Computed values

## Pt-doped Co(0001) with 0.25 ML Pt substituted in the surface layer
RPBE results
remark: the added element's arrangement is assumed
d-band centre of top-layer Co with respect to EF: -1.44 eV
d-band centre of top-layer Pt with respect to EF: -2.84 eV